Calculated properties

trigonal AsGa2N (11-20) surface in P3m1, 3.6 Å thick film / DFT (PBEsol) / E_vac − E_VBM 5.3 eV
orthorhombic MoS4V in Pmma, nanosheet, 2L / DFT-LDA / DOS within ~0.2 eV of EF 0.508 states/eV per atom